Simulation summary

ordered Ga1.5Al1.5O4 (100) in No. 8
functional: r²SCAN
remark: may be polar
surface energy σ: 1.36 J/m2

PtOsZr2Sb2 (101) in No. 115
functional: r²SCAN
remark: may be polar
surface energy σ: 1.66 J/m2